Calculated properties

[r2SCAN] LaLi (Pm-3m), in the LaMg lattice: theoretical band gap = 0.00 eV
[PBEsol] titanium (P6/mmm), under an applied pressure of 6 GPa: density of states within about 0.2 eV of the Fermi level = 0.954 states/eV per atom